DFT results

## Ga2Al3 [R-3m], spin-orbit: if heavy
isotropic Eliashberg theory in r²SCAN results
isotropic Eliashberg T_c: 2.7 K

## Ba3SrCe4As8 [R-3m], temperature: 300
Boltzmann equation in PET-OMat, on a structure that the potential relaxed and DFT didn't results
κ_C/(κ_P + κ_C) at 300 K (phonon BTE, ML potential): 4.93 %
relative contribution of four-phonon processes to the scattering of heat-carrying modes at 300 K, from the Boltzmann transport equation with a machine-learned potential: 11.4 %
mean free path above which phonons carry half of the heat at 300 K (Boltzmann transport, machine-learned potential): 30.7 nm
MLIP lattice thermal conductivity in the a direction at 300 K from the phonon BTE: 4.74 W/(m K)
κ_L along b at 300 K (BTE, MLIP): 4.74 W/(m K)
c-axis κ_lat at 300 K from Boltzmann transport with a machine-learned force field: 5.97 W/(m K)

## rocksalt YN [Fm-3m]
DFT-r2SCAN results
lattice contribution to the thermal conductivity along a at 300 K (Boltzmann transport, r2SCAN functional): 21.22 W/(m K)
BTE-calculated b-direction phonon thermal conductivity κ_ph at 300 K in r2SCAN: 21.22 W/(m K)
κ_ph ∥ c (300 K, BTE, r2SCAN): 21.22 W/(m K)
κ-weighted median phonon MFP (r2SCAN, BTE, 300 K): 36.2 nm
r2SCAN-BTE orientationally averaged lattice thermal conductivity at 300 K in the isotopically pure limit: 21.23 W/(m K)
r2SCAN BTE 4ph share of heat-carrying phonon scattering at T = 300 K: 7.7 %

## KYO2 [R-3m]
r²SCAN+U results
bulk modulus: 89 GPa

## Al7O3(PO4)5 [P1]
DFT-r2SCAN results
bulk modulus: 44 GPa

## KMgH3 [Cmcm]
DFT-r2SCAN results
total magnetic moment per atom: 0.00 Bohr magnetons per atom

## Ni3Zr4S8 [P3m1]
DFT-r2SCAN results
bulk modulus: 94 GPa

## AlWO4 [C2/m]
r²SCAN with independent particles and G0W0's gap, at 589 nm results
optical birefringence at λ = 589 nm (provided ħω is below the direct bandgap): 0.477
n at 589 nm (for ħω < direct E_g): 2.35